Simulation summary

vacuum-separated ZrO2 (101) slab containing 8 cation planes and constructed from the non-centrosymmetric orthorhombic structure (space group Pca2_1), polar axis: c, cell area: 37 Å², positive face: N replaces O, negative face: H⁺ added, 1 of each per cell by PBEsol on r2SCAN+rVV10 geometries (remark: not checked against measurements) => E_surf (mean of both faces, relative to the crystal and free NH3 and H2O at 0 K) 1.76 J/m², energy above the monoclinic bulk (space group P21/c), with NH3 and H2O referenced to the free molecules at 0 K 562.9 meV per cation, bulk energy difference ΔE, parent phase minus monoclinic (P21/c) phase 52.3 meV per cation, energy of reaction of NH3 with the clean slab to give surface charges and H2O, per charge pair (negative if downhill) -0.088 eV
free-standing (100)-cut membrane of rutile-structured TiO2 (P42/mnm) comprising 8 cationic layers, clean surface by LDA on r2SCAN+rVV10 geometries (remark: not checked against measurements) => E_surf (mean of both faces) 1.08 J/m², abs. face-to-face vacuum-level offset 0.01 eV
substrate-free HfO2 film 3 cation layers thick, cut parallel to the (-111) plane of the monoclinic P21/c crystal, 4 × (O → 2 F) per face per cell, cell area 44 Å² by PBEsol on r2SCAN+rVV10 geometries (remark: not checked against measurements) => E_surf (mean of both faces, relative to the crystal and free HF and H2O at 0 K) -0.92 J/m², energy above the monoclinic bulk (space group P21/c), with HF and H2O referenced to the free molecules at 0 K -418.3 meV per cation, formation energy of the F-substituted slab from the clean slab and HF with loss of H2O, per O replaced by 2 F (negative if favourable) -1.430 eV, abs. face-to-face vacuum-level offset 0.00 eV
antipolar o-Hf0.5Zr0.5O2 (011) film (Pbca, freestanding, 8 cation layers thick), pristine surface, alternating planes of hafnium and zirconium, indexed using lattice parameters 10.0, 5.2 and 5.1 Å by r2SCAN+rVV10 (remark: not checked against measurements) => E_surf (mean of both faces) 2.06 J/m², ΔE_tot w.r.t. the bulk P21/c phase 609.5 meV per cation, bulk energy difference ΔE, parent phase minus monoclinic (P21/c) phase 21.6 meV per cation, abs. face-to-face vacuum-level offset 0.05 eV
CuAl (001) surface (C2/m), outer planes as cut: Al/Cu/Cu/Al2Cu at depths of 0.0/1.2/1.3/2.6 Å, axes: 12.1 × 4.1 × 6.9 Å by rev-vdW-DF2 (remark: not checked against measurements) => E_surf (at mid-range chemical potentials) 1.85 J/m², E_surf (Al-poor limit) 1.82 J/m², E_surf (Al-rich limit) 1.88 J/m²
VSi2 (P6222), (10-11) surface, outer planes as cut: VSi/Si/Si2/Si at depths of 0.0/0.5/1.1/1.7 Å by optB88-vdW//rev-vdW-DF2 (remark: not checked against measurements) => E_surf (at mid-range chemical potentials) 2.24 J/m²
ZrSi2 (010) surface (Cmcm), outer planes as cut: Si/Zr/Si2/Zr at depths of 0.0/0.8/2.9/5.0 Å, axes: 3.7 × 14.8 × 3.7 Å by r2SCAN+rVV10//rev-vdW-DF2 (remark: not checked against measurements) => E_surf 2.04 J/m²
free-standing (101)-cut membrane of rutile-structured SnO2 (P42/mnm) comprising 6 cationic layers, -2% in-plane biaxial strain, unpassivated by PBEsol on r2SCAN+rVV10 geometries (remark: not checked against measurements) => E_surf (mean of both faces, relative to the equally strained crystal) 1.49 J/m², energy relative to the bulk rutile (P42/mnm) phase without strain 446.0 meV per cation, energy of the equally strained crystal that it was cut from relative to the bulk rutile (P42/mnm) phase without strain 40.7 meV per cation, abs. face-to-face vacuum-level offset 0.00 eV